Simulation summary

Q: What does RPBE//rev-vdW-DF2 give for the reaction Ru(cymene)(tmm)* + O* → Ru(cyclo[C(C(CH3)2)CHCHC(CH3)CHCH])(tmm)* + OH* on Ru(0001) precovered with 5.0 O per nm² (1.59 nm² cell, cymene: p-cymene, tmm: trimethylenemethane) (remark: the clean surface's cell may differ in width; the clean surface's value is doubtful)?
A: The energy of the transition state less that on the clean surface, both relative to the gas is -0.52 eV.

Q: What does rev-vdW-DF2 give for the reaction CH3CH2OH* + Cl* → CH3CH2O* + HCl* on Ir(111) precovered with 7.8 Cl per nm² (1.03 nm² cell) (remark: this method missed its lab check on clean surfaces' barriers; the barrier may be too high, as the path starts above the reactants' lowest state; the layer rearranges into a higher form than its reference, and a lower one may exist; the search may have missed a lower arrangement of the layer; it binds differently on the clean surface)?
A: The energy of the transition state less that on the clean surface, both relative to the gas is 1.03 eV.